Simulation summary

When YSc2In2N5 (R3m) ((0001)-plane biaxial strain: +0.8%) is calculated with LDA, the unit cell dimension a is 3.283 Å, the c lattice constant is 39.21 Å, the ρ is 6.512 g cm⁻³, the average nearest-neighbour interatomic distance is 2.284 Å, the shortest In–neighbor distance in the first coordination shell is 2.304 Å and the longest In bond length in the first coordination shell is 2.327 Å.
We ran PBE on ScInGaAlS6 (R3) and found that its unit cell dimension a is 6.375 Å, its c lattice constant is 17.11 Å, its ρ is 3.712 g cm⁻³, its average nearest-neighbour interatomic distance is 2.469 Å, its shortest Ga–neighbor distance in the first coordination shell is 2.456 Å and its longest Ga bond length in the first coordination shell is 2.562 Å.
As measured, unstrained Os (P63/mmc) has a density of 22570 kg/m³ (at STP). As measured, unstrained Os (hexagonal, P63/mmc) has a = 2.73, c = 4.32 Å. We ran PBEsol on osmium (P6_3/mmc) ((0001)-plane biaxial strain: +1.5%) and found that its unit cell dimension a is 2.771 Å, its c lattice constant is 4.275 Å, its ρ is 22.23 g cm⁻³, its average nearest-neighbour interatomic distance is 2.670 Å, its shortest Os–neighbor distance in the first coordination shell is 2.670 Å and its longest Os bond length in the first coordination shell is 2.771 Å.
We ran PBEsol on ordered Si0.5Ge0.5O2 (P6_3mc) (remark: doubtful) and found that its unit cell dimension a is 5.475 Å and its c lattice constant is 8.935 Å.